First-principles data

Crystal, Case, Functional, Remark, Result
CH3OH* dissociation into CH3O* + H* on the Mo(321) surface at an acac coverage of 1.8 nm⁻², "1.67 nm² cell, acac: acetylacetonate", harmonic transition-state theory on RPBE//rev-vdW-DF2, the layer has a lower arrangement that the search missed; any barrier to entering the layer is left out, "log10 of the reactive sticking coefficient at 300 °C, neglecting site blocking by the layer -7.7"
step in which adsorbed HCOOH and adsorbed F react to give adsorbed HCOO and adsorbed HF on Ir(100), -, rev-vdW-DF2, this method missed its lab check; a lower minimum lies just before the saddle; the top lies below the separated reactants or products, barrier height from the separately adsorbed reactants -0.09 eV